According to r²SCAN, MgCd2OsO6 (space group P2_1/c) has a dNN(Os–O) of 1.90 Å, a dNN(Mg–O) of 2.05 Å and a dNN(Cd–O) of 2.24 Å.
According to r²SCAN, Ba8Ag2Ge (space group Cm) has a μ0M of 0.032 T and an electron spin polarisation at εF of 10 %.
According to r²SCAN+SOC, CsZn2In2F7 (space group R32) has an energy separation of the spin-split valence bands of 0.00 meV and a conduction-band spin splitting of 0.00 meV.
At the r²SCAN level, Hf2CAs (space group P6_3/mmc) shows a Drude plasma frequency of 4.50 eV, a root-mean-square Fermi velocity of 5.13 ×10⁵ m/s, a figure of merit ρ0λ of 13.1 ×10⁻¹⁶ Ω m², a lowest plasma frequency ωp of 2.51 eV, a max. plasma freq. of 5.22 eV and a ρλ product along the best axis of 9.81 ×10⁻¹⁶ Ω m².